Calculated properties

Task: estimate the Stillinger-Weber (force field) result for Cd6 Hg2 S7 Se1 (P3m1) (+2% equibiaxial strain in (11-20)).
Answer: atomic volume 25.9 Å³ per atom

Task: estimate the PET-OMat-S (machine-learned potential) result for Co5 Ga2 Mn1 (I4/mmm) (+2% equibiaxial strain in (110)).
Answer: atomic volume 11.9 Å³ per atom